Computed values

formula  symmetry  functional  remark  magnetic moment per atom [Bohr magnetons per atom]
cubic Cu6SnO8  Fm-3m  r²SCAN+U  -  0.0
Mg9Ag11In4  Cmmm  r2SCAN  -  0.0
monoclinic As2Se2S  C2/m  r²SCAN+rVV10  -  0.0
InAl3Te4  P63mc  r2SCAN  -  0.0
monoclinic dithallium tritelluride  Cc  r2SCAN  -  0.0
tetragonal gallium(III) selenide  I41md  r2SCAN  -  0.0
PbSnS3  Pnma  HSE06+D3  -  0.0
trigonal diniobium carbide  P-3m1  r2SCAN  -  0.0
tetragonal CuGaSnS4  I-4  r2SCAN  -  0.0
K2Hf2S5  C2/m  r²SCAN+rVV10  -  0.0
YIn  Cmcm  r2SCAN  the magnetic order is undecided  0.1
orthorhombic Si2Se3  Pnma  r²SCAN+rVV10  -  0.0